| Crystal | Symmetry | System | Method | Remark | Result |
|---|---|---|---|---|---|
| BN | F$\bar{4}$3m | APB on (110), slid off the ideal structure parallel to the fault plane, biaxially compressed by 2% in that plane, fault repeat distance 30 Å | TASK on r2SCAN geometries | not checked against measurements | theoretical band gap reduction 1.391 eV; ΔE$_{VBM}$ (E$_{VBM}$ minus that of the perfect crystal) 1.322 eV; ΔE$_c$ relative to the perfect crystal (positive = higher in energy) -0.068 eV |
| CSi | P6$_3$mc | double Shockley-type stacking fault (DSSF) with Zhdanov notation (6,2) on (0001), 4H polytype, Zhdanov stacking sequence running towards the silicon face, under 2% in-plane biaxial compression, periodically repeated at 51 Å intervals | HSE06 on r2SCAN geometries | not checked against measurements | theoretical band gap reduction 0.638 eV; ΔE$_{VBM}$ (E$_{VBM}$ minus that of the perfect crystal) 0.030 eV; ΔE$_c$ relative to the perfect crystal (positive = higher in energy) -0.608 eV; theoretical bandgap of the fault-free crystal 2.986 eV |
| InP | F$\bar{4}$3m | (110) APB with an in-plane rigid-body translation, with a lateral rigid-body shift off the ideal structure, periodically repeated every 30 Å | r2SCAN | not checked against measurements; a shift away from the gap comes only from the repetition | theoretical band gap reduction 0.113 eV; ΔE$_{VBM}$ (E$_{VBM}$ minus that of the perfect crystal) 0.147 eV; ΔE$_c$ relative to the perfect crystal (positive = higher in energy) 0.034 eV |
| OZn | P6$_3$mc | I3 stacking fault, also called T2, on the (0001) plane, repeat distance 52 Å | HSE06 on r2SCAN geometries | may be wrong, to judge by measurements | theoretical band gap reduction 0.061 eV; ΔE$_{VBM}$ (E$_{VBM}$ minus that of the perfect crystal) 0.035 eV; ΔE$_c$ relative to the perfect crystal (positive = higher in energy) -0.026 eV |